DFT results

diamond cubic Si, Cu(Si), charge state -1 by r2SCAN + T-matrix (remark: not checked against measurements; rough, as its electronic state depends on the k-points; sensitive to a small gap between the defect's levels) → lowest resonant phonon-scattering frequency (sharp or broad, from the scattering phase shifts) 2.5 THz
free-standing TiO₂(110) thin film (rutile, P42/mnm, 6 cation layers), 2×1, bare, 1 Mg for Ti and 1 O vacancy per cell (38 Å²), dopants in the cation layer just beneath the outermost one by LDA on r2SCAN+rVV10 geometries (remark: the same calculation in r2SCAN+rVV10 missed its lab check) → segregation energy from the film's middle (negative if favorable) 0.182 eV per Mg